Computed values

excess Nb atom in non-crystalline W₃₉Si₂₃N₃₈, relaxed from the largest voids, mean over sites by RPBE on r2SCAN geometries (remark: the same calculation in r2SCAN missed its lab check; a learned potential made the glass; the glass settled further at some sites; other atoms move most in some hops; an estimate, as the glass settled further at some sites; single hops understate the barrier to diffusion) → solution energy at the easiest hop's saddle (against bulk Nb) 0.94 eV